Relaxed structures from a DFT study of these cases:
- interstitial Cl in Mo2C (Pbcn)
- a neutral C vacancy in Mo2C (Pbcn)
- Cl trapped at a vacancy of C in Mo2C (Pbcn)
- a neutral Mo vacancy in Mo2C (Pbcn)
- Cl trapped at a vacancy of Mo in Mo2C (Pbcn)
- Cl migration by the interstitial mechanism in Mo2C (Pbcn)

They can include metastable forms, forms that only their symmetry keeps from distorting, and reference structures, such as a clean host or a free molecule. Many lattices were held, and may come from another functional. Learned potentials proposed many of the starting structures, and made any amorphous part.

A supercell (48 C, 1 Cl and 96 Mo atoms), relaxed in r2SCAN:
145
Lattice="0 -6.053 -10.4277 0 -6.053 10.4277 -14.1713 -6.053 0" pbc="T T T"
Mo -12.973 -11.345 -9.999
C -9.445 -9.826 -9.123
C -2.354 -6.813 -9.083
Mo -10.598 -11.371 -8.23
Mo -5.95 -8.351 -8.222
Mo -1.138 -5.326 -8.208
Mo -12.999 -12.849 -7.405
Mo -8.249 -9.824 -7.406
Mo -3.566 -6.78 -7.399
C -11.804 -11.366 -6.518
C -9.447 -8.347 -6.518
C -4.727 -8.335 -6.521
C -2.357 -5.304 -6.505
Mo -10.601 -12.84 -5.63
Mo -10.645 -9.824 -5.629
Mo -5.936 -9.821 -5.642
Mo -5.885 -6.788 -5.632
Mo -1.149 -6.797 -5.634
Mo -12.947 -14.377 -4.815
Mo -13.009 -11.371 -4.81
Mo -8.296 -11.371 -4.804
Mo -12.944 -8.352 -4.813
Mo -8.247 -8.348 -4.807
Mo -3.523 -8.329 -4.796
Mo -3.562 -5.316 -4.786
C -14.11 -15.838 -3.935
C -11.803 -12.841 -3.913
C -7.104 -12.846 -3.921
C -9.449 -9.826 -3.912
C -4.74 -9.82 -3.932
C -7.096 -6.805 -3.924
C -2.352 -6.798 -3.907
C -0.002 -3.761 -3.915
Mo -10.654 -14.396 -3.017
Mo -10.592 -11.381 -3.025
Mo -5.92 -11.345 -3.036
Mo -5.952 -8.352 -3.025
Mo -10.639 -8.341 -3.025
Mo -1.172 -8.312 -3.044
Mo -5.907 -5.34 -3.037
Mo -1.155 -5.309 -3.016
Mo -1.124 -2.227 -2.996
Mo -3.521 -9.674 -2.286
Mo -12.954 -15.864 -2.171
Mo -12.999 -12.839 -2.193
Mo -8.304 -12.844 -2.192
Mo -12.904 -9.858 -2.228
Mo -8.246 -9.817 -2.198
Mo -8.291 -6.8 -2.198
Mo -3.577 -6.772 -2.201
Mo -3.57 -3.748 -2.191
C -14.154 -14.371 -1.294
C -9.447 -14.394 -1.306
C -11.786 -11.382 -1.292
C -7.1 -11.358 -1.303
Cl -2.36 -11.436 -1.304
C -13.954 -8.392 -1.307
C -9.447 -8.341 -1.301
C -4.739 -8.318 -1.314
C -7.108 -5.329 -1.315
C -2.361 -5.293 -1.304
C -2.361 -2.175 -1.304
Mo -10.647 -15.87 -0.409
Mo -10.603 -12.853 -0.409
Mo -5.91 -12.816 -0.392
Mo -10.628 -9.829 -0.409
Mo -5.94 -9.81 -0.437
Mo -10.59 -6.791 -0.416
Mo -5.894 -6.786 -0.415
Mo -1.145 -6.771 -0.407
Mo -5.99 -3.805 -0.38
Mo -1.153 -3.748 -0.416
Mo -1.201 -9.674 -0.321
Mo -0.951 -0.985 -0.228
Mo -12.941 -14.405 0.418
Mo -8.255 -14.394 0.417
Mo -12.987 -11.393 0.43
Mo -8.293 -11.368 0.414
Mo -8.239 -8.343 0.41
Mo -3.551 -8.312 0.436
Mo -8.302 -5.328 0.418
Mo -3.568 -5.309 0.408
Mo -3.597 -2.228 0.388
Mo -12.873 -8.39 0.471
Mo -3.644 -11.336 0.656
C -14.153 -15.874 1.325
C -11.798 -12.858 1.316
C -7.108 -12.854 1.31
C -14.146 -9.85 1.319
C -9.435 -9.823 1.308
C -4.784 -9.784 1.327
C -11.789 -6.793 1.314
C -7.091 -6.789 1.306
C -2.37 -6.799 1.299
C -4.721 -3.761 1.307
Mo -10.646 -14.401 2.2
Mo -10.588 -11.378 2.194
Mo -5.923 -11.363 2.181
Mo -10.624 -8.34 2.192
Mo -5.946 -8.324 2.207
Mo -1.199 -8.329 2.188
Mo -5.885 -5.317 2.202
Mo -1.16 -5.317 2.178
Mo -1.196 -2.308 2.198
Mo -12.957 -15.874 3.035
Mo -13.009 -12.841 3.024
Mo -8.299 -12.848 3.022
Mo -12.96 -9.831 3.033
Mo -8.248 -9.821 3.028
Mo -3.513 -9.815 3.018
Mo -8.292 -6.787 3.023
Mo -3.573 -6.798 3.026
Mo -3.53 -3.75 3.01
C -14.167 -14.388 3.913
C -11.788 -11.374 3.9
C -7.106 -11.374 3.92
C -14.162 -8.341 3.909
C -9.447 -8.335 3.91
C -4.732 -8.341 3.911
C -7.09 -5.313 3.911
C -2.366 -5.304 3.897
Mo -10.595 -12.848 4.798
Mo -10.646 -9.821 4.792
Mo -5.934 -9.83 4.787
Mo -1.192 -9.803 4.81
Mo -5.895 -6.796 4.797
Mo -1.157 -6.78 4.791
Mo -1.209 -3.762 4.802
Mo -12.971 -11.364 5.639
Mo -8.305 -11.378 5.626
Mo -3.526 -8.361 5.622
Mo -8.27 -8.34 5.629
Mo -3.585 -5.326 5.6
C -11.785 -12.854 6.51
C -4.747 -9.85 6.502
C -9.458 -9.823 6.512
C -2.369 -6.813 6.475
Mo -1.08 -5.282 7.163
Mo -6.021 -8.39 7.349
Mo -10.6 -11.368 7.406
Mo -3.772 -7.038 8.048
Mo -12.984 -12.816 8.212
Mo -8.265 -9.828 8.229
C -11.793 -11.358 9.123
C -4.94 -8.392 9.127

A supercell (48 C, 1 Cl and 96 Mo atoms), relaxed in r2SCAN:
145
Lattice="0 -6.053 -10.4277 0 -6.053 10.4277 -14.1713 -6.053 0" pbc="T T T"
C -9.453 -9.826 -9.123
C -2.334 -6.773 -9.108
Mo -10.62 -11.362 -8.232
Mo -5.939 -8.356 -8.208
Mo -1.139 -5.317 -8.225
Mo -13.02 -12.842 -7.404
Mo -8.256 -9.815 -7.408
Mo -3.566 -6.774 -7.395
C -11.818 -11.361 -6.517
C -7.108 -11.354 -6.524
C -9.46 -8.341 -6.517
C -4.725 -8.325 -6.503
C -2.348 -5.307 -6.516
Mo -10.627 -12.846 -5.637
Mo -10.667 -9.811 -5.631
Mo -5.934 -9.818 -5.632
Mo -5.89 -6.785 -5.623
Mo -1.159 -6.802 -5.631
Mo -12.968 -14.397 -4.794
Mo -13.017 -11.374 -4.798
Mo -8.323 -11.338 -4.825
Mo -12.953 -8.35 -4.812
Mo -8.257 -8.342 -4.802
Mo -3.528 -8.34 -4.785
Mo -3.55 -5.323 -4.791
C -7.166 -12.777 -3.958
C -11.812 -12.848 -3.91
C -14.165 -9.825 -3.92
C -9.47 -9.812 -3.91
C -4.731 -9.826 -3.91
C -0.003 -9.819 -3.91
C -7.105 -6.804 -3.919
C -2.353 -6.809 -3.903
Mo -10.648 -14.381 -3.014
Mo -10.6 -11.376 -3.017
Mo -5.909 -11.355 -3.038
Mo -10.66 -8.339 -3.023
Mo -5.931 -8.341 -3.018
Mo -1.2 -8.343 -3.022
Mo -5.905 -5.327 -3.037
Mo -1.148 -5.324 -3.03
Mo -1.16 -2.266 -3.014
Mo -12.975 -15.871 -2.196
Mo -13.012 -12.843 -2.195
Mo -8.315 -12.813 -2.196
Mo -12.933 -9.834 -2.219
Mo -8.264 -9.8 -2.196
Mo -3.519 -9.814 -2.199
Mo -8.321 -6.807 -2.208
Mo -3.576 -6.78 -2.201
Mo -3.51 -3.843 -2.194
C -14.169 -14.388 -1.301
C -9.42 -14.384 -1.301
C -11.808 -11.376 -1.299
C -7.133 -11.328 -1.309
C -2.36 -11.349 -1.303
C -14.023 -8.337 -1.311
C -9.466 -8.343 -1.293
C -4.706 -8.333 -1.314
C -7.156 -5.371 -1.332
C -2.346 -5.324 -1.293
C -2.444 -2.279 -1.286
Mo -10.648 -15.863 -0.42
Mo -10.602 -12.848 -0.413
Mo -10.657 -9.822 -0.408
Mo -5.947 -9.783 -0.414
Mo -1.186 -9.818 -0.408
Mo -10.616 -6.794 -0.414
Mo -5.899 -6.822 -0.412
Mo -1.134 -6.78 -0.403
Mo -1.159 -3.772 -0.435
Mo -1.154 -0.757 -0.44
Mo -5.857 -12.543 -0.238
Mo -6.017 -4.058 -0.245
Mo -12.991 -17.398 0.424
Mo -12.962 -14.396 0.414
Mo -8.243 -14.409 0.436
Mo -12.999 -11.375 0.43
Mo -8.326 -11.375 0.43
Mo -3.525 -11.309 0.449
Mo -12.942 -8.346 0.44
Mo -8.261 -8.349 0.426
Mo -3.525 -8.319 0.424
Mo -8.328 -5.346 0.432
Mo -3.536 -5.317 0.437
Mo -3.473 -2.276 0.538
C -14.166 -15.871 1.307
C -11.8 -12.851 1.309
C -7.122 -12.846 1.346
C -14.161 -9.826 1.316
C -9.456 -9.823 1.315
C -4.723 -9.81 1.308
C -11.814 -6.787 1.31
C -7.1 -6.815 1.314
C -2.345 -6.804 1.307
C -4.691 -3.777 1.364
Mo -10.656 -14.398 2.191
Mo -10.609 -11.368 2.205
Mo -5.88 -11.339 2.221
Mo -10.666 -8.343 2.185
Mo -5.928 -8.343 2.195
Mo -1.189 -8.339 2.191
Mo -5.892 -5.324 2.199
Mo -1.156 -5.311 2.184
Mo -1.203 -2.294 2.198
Mo -12.966 -15.866 3.024
Mo -13.011 -12.844 3.017
Mo -8.306 -12.848 3.04
Mo -12.973 -9.815 3.026
Mo -8.252 -9.811 3.033
Mo -3.503 -9.816 3.022
Mo -8.306 -6.798 3.019
Mo -3.545 -6.8 3.029
Mo -3.512 -3.757 3.051
C -14.169 -14.386 3.912
C -11.819 -11.37 3.914
C -7.111 -11.368 3.923
C -14.164 -8.342 3.921
C -9.484 -8.339 3.889
C -4.716 -8.333 3.901
C -2.348 -5.318 3.914
Mo -10.615 -12.847 4.8
Mo -10.67 -9.816 4.798
Mo -5.91 -9.833 4.764
Mo -1.199 -9.805 4.805
Mo -5.877 -6.769 4.769
Mo -1.149 -6.789 4.808
Mo -1.203 -3.763 4.806
Mo -13.013 -11.368 5.633
Mo -8.31 -11.371 5.63
Mo -3.487 -8.371 5.596
Mo -8.319 -8.324 5.624
Mo -3.568 -5.315 5.624
C -11.808 -12.844 6.514
C -4.688 -9.87 6.486
C -9.47 -9.819 6.51
C -2.369 -6.804 6.505
Mo -6.072 -8.352 7.009
Mo -10.608 -11.36 7.409
Mo -1.165 -5.303 7.402
Mo -12.999 -12.813 8.228
Mo -8.261 -9.832 8.218
Mo -3.545 -6.758 8.214
C -11.799 -11.35 9.129
Cl -5.249 -8.321 9.078

A supercell (48 C, 1 Cl and 96 Mo atoms), relaxed in r2SCAN:
145
Lattice="0 -6.053 -10.4277 0 -6.053 10.4277 -14.1713 -6.053 0" pbc="T T T"
C -9.444 -9.826 -9.126
C -2.352 -6.812 -9.121
Mo -10.58 -11.379 -8.223
Mo -5.975 -8.342 -8.189
Mo -1.154 -5.286 -8.232
Mo -13.002 -12.848 -7.41
Mo -8.255 -9.828 -7.404
Mo -3.574 -6.804 -7.401
C -11.794 -11.371 -6.529
C -9.447 -8.343 -6.518
C -4.738 -8.333 -6.505
C -2.371 -5.307 -6.503
Mo -10.601 -12.854 -5.631
Mo -10.64 -9.828 -5.631
Mo -5.948 -9.817 -5.622
Mo -5.902 -6.793 -5.621
Mo -1.17 -6.795 -5.637
Mo -12.968 -14.4 -4.803
Mo -12.998 -11.391 -4.827
Mo -8.315 -11.379 -4.812
Mo -12.92 -8.341 -4.845
Mo -8.251 -8.345 -4.801
Mo -3.535 -8.331 -4.798
Mo -3.57 -5.306 -4.785
C -14.117 -9.87 -3.957
C -11.809 -12.861 -3.918
C -7.11 -12.844 -3.92
C -9.451 -9.826 -3.909
C -4.738 -9.803 -3.914
C -0.018 -9.825 -3.91
C -7.112 -6.804 -3.919
C -2.362 -6.795 -3.909
Mo -10.649 -14.395 -3.026
Mo -10.6 -11.38 -3.031
Mo -5.931 -11.326 -3.039
Mo -10.639 -8.338 -3.028
Mo -5.926 -8.318 -3.016
Mo -1.2 -8.33 -3.028
Mo -5.933 -5.315 -3.024
Mo -1.145 -5.321 -3.025
Mo -12.971 -15.873 -2.202
Mo -13.005 -12.851 -2.195
Mo -8.299 -12.84 -2.189
Mo -12.907 -9.859 -2.231
Mo -8.259 -9.813 -2.193
Mo -3.525 -9.816 -2.199
Mo -8.298 -6.802 -2.196
Mo -3.578 -6.766 -2.2
Mo -3.672 -3.873 -2.211
C -9.447 -14.393 -1.306
C -11.784 -11.385 -1.306
C -2.361 -11.394 -1.304
C -7.111 -11.343 -1.296
C -13.988 -8.345 -1.317
C -9.447 -8.34 -1.301
C -4.72 -8.33 -1.297
C -0.002 -8.33 -1.311
C -7.11 -5.332 -1.302
C -2.361 -5.31 -1.304
Cl -2.364 -2.146 -1.303
Mo -10.636 -15.866 -0.415
Mo -10.596 -12.855 -0.412
Mo -5.927 -12.821 -0.394
Mo -10.638 -9.823 -0.408
Mo -5.923 -9.819 -0.406
Mo -1.198 -9.816 -0.409
Mo -10.595 -6.787 -0.418
Mo -5.889 -6.798 -0.413
Mo -1.145 -6.766 -0.407
Mo -1.051 -3.872 -0.398
Mo -5.987 -3.806 -0.377
Mo -12.963 -17.379 0.431
Mo -12.968 -14.371 0.408
Mo -8.255 -14.391 0.421
Mo -12.961 -11.369 0.417
Mo -8.296 -11.369 0.42
Mo -3.546 -11.37 0.412
Mo -12.905 -8.349 0.431
Mo -8.245 -8.342 0.418
Mo -3.522 -8.33 0.42
Mo -8.295 -5.328 0.423
Mo -3.578 -5.32 0.417
Mo -3.717 -2.254 0.587
C -14.157 -15.856 1.306
C -11.783 -12.857 1.311
C -7.099 -12.839 1.321
C -14.126 -9.826 1.329
C -9.444 -9.819 1.309
C -4.705 -9.825 1.302
C -11.784 -6.791 1.313
C -7.085 -6.808 1.31
C -2.361 -6.795 1.301
C -4.778 -3.818 1.349
Mo -10.643 -14.398 2.194
Mo -10.6 -11.366 2.195
Mo -5.881 -11.358 2.196
Mo -10.638 -8.342 2.198
Mo -5.926 -8.348 2.195
Mo -1.188 -8.331 2.19
Mo -5.897 -5.339 2.22
Mo -1.153 -5.306 2.177
Mo -1.203 -2.293 2.184
Mo -12.946 -15.87 3.015
Mo -12.993 -12.846 3.014
Mo -8.292 -12.846 3.026
Mo -12.962 -9.817 3.039
Mo -8.241 -9.819 3.019
Mo -3.514 -9.817 3.025
Mo -8.294 -6.801 3.023
Mo -3.554 -6.795 3.029
Mo -3.529 -3.752 3.031
C -14.157 -14.386 3.898
C -11.804 -11.366 3.911
C -7.09 -11.366 3.909
C -9.447 -8.349 3.91
C -4.718 -8.334 3.911
C -7.1 -5.318 3.922
C -2.352 -5.307 3.895
C -0.005 -2.281 3.908
Mo -10.602 -12.847 4.794
Mo -10.654 -9.819 4.801
Mo -5.932 -9.816 4.781
Mo -1.194 -9.805 4.789
Mo -5.893 -6.795 4.803
Mo -1.149 -6.804 4.794
Mo -1.209 -3.764 4.794
Mo -13.013 -11.358 5.624
Mo -8.295 -11.366 5.626
Mo -8.256 -8.342 5.622
Mo -3.521 -8.346 5.636
Mo -3.569 -5.285 5.625
C -11.795 -12.838 6.499
C -9.451 -9.819 6.512
C -4.768 -9.826 6.491
C -2.371 -6.813 6.513
Mo -1.007 -8.309 7.236
Mo -10.598 -11.37 7.4
Mo -5.989 -8.349 7.389
Mo -1.177 -5.318 7.407
Mo -3.798 -6.55 8.072
Mo -12.966 -12.821 8.214
Mo -8.256 -9.823 8.229
C -11.783 -11.343 9.116
C -4.908 -8.347 9.139
Mo -0.924 -6.553 10.175

A supercell (48 C, 1 Cl and 96 Mo atoms), relaxed in r2SCAN:
145
Lattice="0 -6.053 -10.4277 0 -6.053 10.4277 -14.1713 -6.053 0" pbc="T T T"
Mo -13.012 -11.37 -10.01
C -9.451 -9.822 -9.119
C -2.329 -6.759 -9.104
Mo -10.595 -11.377 -8.23
Mo -5.94 -8.341 -8.214
Mo -1.147 -5.294 -8.222
Mo -13.001 -12.85 -7.402
Mo -8.254 -9.799 -7.416
Mo -3.572 -6.78 -7.401
C -11.801 -11.368 -6.52
C -7.109 -11.354 -6.521
C -9.454 -8.335 -6.52
C -4.733 -8.326 -6.514
C -2.349 -5.299 -6.511
Mo -10.601 -12.851 -5.629
Mo -10.657 -9.819 -5.631
Mo -5.95 -9.808 -5.637
Mo -5.908 -6.802 -5.636
Mo -1.162 -6.803 -5.637
Mo -12.966 -14.396 -4.801
Mo -12.999 -11.37 -4.805
Mo -8.333 -11.377 -4.831
Mo -12.947 -8.342 -4.817
Mo -8.267 -8.339 -4.795
Mo -3.526 -8.328 -4.816
Mo -3.567 -5.321 -4.811
C -11.811 -12.852 -3.916
C -7.122 -12.835 -3.933
C -14.144 -9.843 -3.92
C -9.459 -9.819 -3.91
C -4.742 -9.776 -3.931
C -7.114 -6.796 -3.919
C -2.354 -6.803 -3.919
Mo -6.007 -11.26 -3.081
Mo -1.121 -2.301 -3.083
Mo -10.677 -14.4 -3.038
Mo -10.629 -11.355 -3.032
Mo -10.66 -8.343 -3.013
Mo -5.926 -8.293 -3.029
Mo -1.189 -8.347 -3.038
Mo -5.919 -5.315 -3.028
Mo -1.133 -5.339 -3.03
Mo -3.59 -4.025 -2.34
Mo -12.969 -15.882 -2.203
Mo -8.271 -12.876 -2.168
Mo -13.014 -12.85 -2.195
Mo -12.943 -9.825 -2.193
Mo -8.282 -9.804 -2.19
Mo -3.508 -9.76 -2.215
Mo -8.312 -6.773 -2.204
Mo -3.557 -6.803 -2.198
C -14.165 -14.402 -1.315
C -9.577 -14.393 -1.292
C -11.809 -11.366 -1.305
C -2.349 -11.376 -1.311
C -7.106 -11.34 -1.296
C -14.153 -8.338 -1.288
C -9.453 -8.327 -1.299
C -4.74 -8.322 -1.29
C -2.321 -5.353 -1.287
C -7.092 -5.306 -1.307
Mo -10.682 -15.883 -0.387
Mo -10.616 -12.823 -0.4
Mo -5.873 -12.823 -0.398
Mo -10.649 -9.817 -0.402
Mo -5.931 -9.805 -0.405
Mo -1.202 -9.819 -0.419
Mo -10.607 -6.787 -0.411
Mo -5.882 -6.783 -0.412
Mo -1.14 -6.806 -0.404
Mo -1.111 -3.857 -0.407
Mo -5.861 -3.812 -0.441
Mo -1.027 -0.66 -0.339
Mo -12.97 -14.39 0.413
Mo -8.265 -14.382 0.402
Mo -13.005 -11.362 0.407
Mo -8.273 -11.353 0.422
Mo -3.548 -11.357 0.402
Mo -12.937 -8.347 0.429
Mo -8.245 -8.339 0.42
Mo -3.529 -8.329 0.421
Mo -8.276 -5.303 0.419
Mo -3.542 -5.315 0.422
Mo -3.574 -2.29 0.701
C -14.162 -15.872 1.298
C -11.809 -12.851 1.309
C -7.084 -12.85 1.312
C -14.154 -9.818 1.326
C -9.44 -9.82 1.305
C -4.716 -9.828 1.3
C -11.799 -6.795 1.313
C -7.092 -6.8 1.3
C -2.349 -6.806 1.31
C -4.761 -3.815 1.345
Mo -10.667 -14.403 2.201
Mo -10.613 -11.362 2.187
Mo -5.876 -11.361 2.204
Mo -10.645 -8.344 2.195
Mo -5.921 -8.333 2.18
Mo -1.194 -8.348 2.192
Mo -5.896 -5.323 2.201
Mo -1.137 -5.326 2.194
Mo -1.188 -2.292 2.207
Mo -12.96 -15.878 3.02
Mo -13.001 -12.855 3.02
Mo -8.299 -12.84 3.009
Mo -12.961 -9.823 3.027
Mo -8.247 -9.812 3.018
Mo -3.519 -9.82 3.022
Mo -8.292 -6.801 3.02
Mo -3.558 -6.787 3.017
Mo -3.542 -3.793 3.061
C -14.166 -14.397 3.909
C -11.806 -11.37 3.91
C -7.107 -11.372 3.905
C -14.161 -8.339 3.916
C -9.445 -8.345 3.912
C -4.726 -8.322 3.9
C -2.323 -5.321 3.89
Mo -10.61 -12.844 4.801
Mo -10.653 -9.815 4.801
Mo -5.94 -9.81 4.758
Mo -1.196 -9.806 4.809
Mo -5.894 -6.775 4.786
Mo -1.157 -6.814 4.804
Mo -1.196 -3.77 4.788
Mo -13.015 -11.372 5.62
Mo -8.299 -11.36 5.634
Mo -8.233 -8.356 5.628
Mo -3.534 -8.324 5.62
Mo -3.577 -5.25 5.58
C -4.78 -9.831 6.445
C -11.809 -12.846 6.509
C -9.455 -9.822 6.518
C -2.375 -6.802 6.508
C -0.006 -3.783 6.515
Mo -5.9 -8.295 7.329
Mo -10.612 -11.369 7.392
Mo -1.168 -5.325 7.397
Mo -3.871 -6.326 7.973
Mo -12.99 -12.853 8.238
Mo -8.252 -9.795 8.261
Cl -2.9 -8.123 8.983
C -11.804 -11.367 9.121
C -6.918 -8.315 9.124

A supercell (47 C, 1 Cl and 96 Mo atoms), relaxed in r2SCAN:
144
Lattice="0 -6.053 -10.4277 0 -6.053 10.4277 -14.1713 -6.053 0" pbc="T T T"
Mo -13.002 -11.368 -10.016
C -9.438 -9.817 -9.127
C -2.371 -6.789 -9.12
Mo -10.595 -11.362 -8.253
Mo -5.931 -8.345 -8.236
Mo -1.158 -5.316 -8.233
Mo -13.01 -12.864 -7.415
Mo -8.243 -9.815 -7.406
Mo -3.582 -6.797 -7.415
C -11.778 -11.366 -6.55
C -9.446 -8.334 -6.519
C -4.732 -8.342 -6.518
C -2.396 -5.33 -6.528
Mo -10.571 -12.834 -5.639
Mo -10.641 -9.807 -5.639
Mo -5.934 -9.816 -5.629
Mo -5.882 -6.792 -5.623
Mo -1.191 -6.824 -5.649
Mo -13.018 -11.58 -4.937
Mo -12.953 -14.416 -4.807
Mo -8.287 -11.37 -4.802
Mo -8.243 -8.34 -4.798
Mo -3.535 -8.35 -4.802
Mo -3.579 -5.325 -4.784
C -11.778 -12.876 -3.916
C -7.082 -12.847 -3.912
Cl -14.042 -9.855 -3.908
C -9.453 -9.822 -3.913
C -4.735 -9.82 -3.906
C -0.004 -9.823 -3.909
C -7.087 -6.796 -3.912
C -2.381 -6.815 -3.903
Mo -10.634 -14.405 -3.02
Mo -10.588 -11.384 -3.037
Mo -5.885 -11.369 -3.018
Mo -1.214 -8.353 -3.014
Mo -10.639 -8.34 -3.006
Mo -5.925 -8.339 -3.019
Mo -5.883 -5.318 -3.022
Mo -1.18 -5.436 -2.942
Mo -12.967 -15.876 -2.196
Mo -12.985 -12.863 -2.178
Mo -8.289 -12.841 -2.2
Mo -8.245 -9.823 -2.196
Mo -3.529 -9.816 -2.19
Mo -8.284 -6.79 -2.195
Mo -3.588 -6.785 -2.187
Mo -3.528 -3.761 -2.19
Mo -12.878 -9.796 -1.937
C -14.163 -14.389 -1.306
C -9.433 -14.396 -1.305
C -11.761 -11.394 -1.285
C -7.087 -11.366 -1.305
C -2.367 -11.349 -1.303
C -9.433 -8.333 -1.305
C -4.725 -8.338 -1.299
C -7.081 -5.31 -1.305
C -2.38 -5.309 -1.281
C -0.027 -2.25 -1.269
Mo -10.643 -15.867 -0.411
Mo -10.586 -12.858 -0.406
Mo -5.884 -12.843 -0.418
Mo -10.604 -9.828 -0.418
Mo -5.933 -9.814 -0.418
Mo -1.197 -9.816 -0.418
Mo -10.598 -6.79 -0.416
Mo -5.884 -6.789 -0.413
Mo -1.162 -6.802 -0.418
Mo -5.923 -3.763 -0.418
Mo -1.23 -3.749 -0.39
Mo -12.958 -14.39 0.415
Mo -8.234 -14.398 0.414
Mo -13.015 -11.369 0.418
Mo -8.28 -11.366 0.416
Mo -3.567 -11.357 0.414
Mo -12.972 -8.345 0.426
Mo -8.233 -8.341 0.41
Mo -3.521 -8.345 0.415
Mo -8.28 -5.31 0.411
Mo -3.573 -5.312 0.424
Mo -3.53 -2.282 0.42
C -14.166 -15.878 1.296
C -7.082 -12.85 1.302
C -11.797 -12.844 1.3
C -9.42 -9.816 1.316
C -4.739 -9.817 1.294
C -11.799 -6.794 1.296
C -7.083 -6.79 1.302
C -2.365 -6.795 1.304
C -4.729 -3.766 1.303
C -0.008 -3.77 1.31
Mo -10.641 -14.39 2.187
Mo -10.6 -11.356 2.19
Mo -5.883 -11.367 2.191
Mo -1.206 -8.35 2.181
Mo -10.648 -8.346 2.186
Mo -5.931 -8.342 2.194
Mo -5.888 -5.31 2.192
Mo -1.172 -5.314 2.193
Mo -1.217 -2.287 2.191
Mo -12.947 -15.857 2.996
Mo -13 -12.839 3.019
Mo -8.279 -12.845 3.021
Mo -12.973 -9.816 3.021
Mo -8.23 -9.813 3.025
Mo -3.547 -9.823 3.026
Mo -8.283 -6.79 3.015
Mo -3.569 -6.793 3.018
Mo -3.527 -3.763 3.016
C -7.079 -11.367 3.909
C -11.8 -11.348 3.904
C -9.443 -8.338 3.901
C -4.735 -8.333 3.909
C -0.003 -8.319 3.868
C -7.087 -5.31 3.908
C -2.375 -5.308 3.903
C -0.007 -2.288 3.91
Mo -1.287 -9.804 4.641
Mo -10.582 -12.82 4.785
Mo -10.637 -9.814 4.791
Mo -5.923 -9.821 4.801
Mo -5.883 -6.788 4.8
Mo -1.185 -6.794 4.792
Mo -1.202 -3.779 4.799
Mo -12.904 -14.192 5.527
Mo -13.008 -11.36 5.617
Mo -8.28 -11.366 5.624
Mo -8.24 -8.339 5.623
Mo -3.533 -8.338 5.617
Mo -3.581 -5.303 5.619
C -11.758 -12.803 6.533
C -9.432 -9.818 6.509
C -4.724 -9.821 6.519
C -2.394 -6.762 6.504
Mo -10.586 -11.353 7.417
Mo -5.926 -8.339 7.406
Mo -1.156 -5.314 7.414
Mo -1.273 -8.219 7.47
Mo -12.997 -12.839 8.237
Mo -8.233 -9.815 8.233
Mo -3.574 -6.778 8.245
C -11.8 -11.36 9.129
C -4.724 -8.333 9.125
Mo -1.169 -6.78 10.017
